DFT results

[PBEsol] La2Sn2O7 (lanthanum stannate) [Fd-3m]: hole self-trapping energy EST (polaron equations) = 0.41 eV, self-trapped hole level depth from the polaron equations = 1.43 eV, root-mean-square hole polaron radius = 2.0 Å, maximum ionic displacement upon hole self-trapping = 0.16 Å, electron self-trapping energy EST (ab initio polaron equations) = 0.00 eV, self-trapped electron level below the conduction band edge (polaron equations) = 0.00 eV
[rev-vdW-DF2] Ir3Te4 [R-3m]: cell volume per atom = 23.4 Å^3/atom
[r²SCAN] Nb2ReO3 [P4/mmm]: magnetic moment = 0.00 Bohr magnetons per atom
[r²SCAN+U] LiNiCr(PO4)2 [Pc] (remark: the magnetic order is undecided): magnetic moment = 0.08 Bohr magnetons per atom
[G₀W₀@HSE06 with spin-orbit coupling] Ge3Se2S [C2/m]: E_inv (G0W0, negative for inverted bands) = 0.14 eV, energy margin of the topological classification (G0W0) = 0.14 eV
[r²SCAN+rVV10] TiCuSn(10-13) slab [P6_3mc]: surface energy σ = 1.58 J/m^2
[Boltzmann equation in r²SCAN+U] Y4Ni3ZrO14 [Pmna]: wave-like tunneling fraction of the lattice thermal conductivity at 300 K from the Boltzmann transport equation with r2SCAN+U = 16.39 %, lattice thermal conductivity anisotropy κ_max/κ_min at 300 K (r2SCAN+U, BTE) = 1.30, minimum over directions of the lattice thermal conductivity κl at 300 K from Boltzmann transport using r2SCAN with a Hubbard U correction = 3.12 W/mK, mean phonon Γ/ω (r2SCAN+U, 300 K) = 3.0 %, r2SCAN+U direction-averaged lattice thermal conductivity κL at 300 K = 3.73 W/mK
[r²SCAN] MgZr4N6 [C2/c]: E_f = -1.69 eV/atom